DFT results

| Formula | Space group | Case | Method | Remark | net magnetization [Bohr magnetons per atom] | experiment |
|---|---|---|---|---|---|---|
| CrPS4 | C2/m | - | rVV10 | - | 0.5 | - |
| Ni6MnO8 | R-3m | +1% biaxial strain in the (0001) plane | PBE | doubtful | 0.2 | - |
| MoCo2 | Fd-3m | - | PBEsol | - | 0.4 | - |
| sarcopside-type Ni3P2O8 | P21/c | +3% strain along [010], no Poisson relaxation | LAK | - | 0.5 | - |
| thiospinel FeCr2S4 | - | external pressure of 2.5 GPa | LAK | - | 0.3 | FeCr2S4 (spinel, Fd-3m) at ambient pressure: saturation moment per atom = 0.214 μB |
| TiPbCSn | P3m1 | - | rev-vdW-DF2 | - | 0.2 | - |
| Ba2TiMnSb4 | I-4m2 | shear strain of +2.25% between the [110] and [001] directions | PBE | doubtful | 0.4 | - |
| K6FeSi2O8 | P-1 | - | r²SCAN | - | 0.2 | - |
| MnCo | Pm-3m | under biaxial strain of -1.5% in the (111) plane | PBEsol | - | 2.0 | - |
| CoCuAl2 | P4/mmm | - | RPBE | - | 0.1 | - |
| tetragonal rutile VO2 | - | under biaxial strain of +1.5% in the (110) plane | PBEsol | - | 0.3 | - |
| Na2FeO3 | Cmc21 | -0.5% biaxial strain in the (001) plane | LDA+U | - | 0.0 | - |
| α-FeSO4 | - | ferromagnetic (001) planes stacked antiferromagnetically | revPBE | - | 0.0 | - |
| NiO | - | two-dimensional structure, isotropic in-plane strain of -0.75% | PBE | - | 0.5 | - |
| CoAuCuIn | F-43m | under biaxial strain of -2.4% in the (110) plane | LDA | doubtful | 0.1 | - |
| Eu2AgGe3 | Fddd | - | PBE+U | - | 2.4 | - |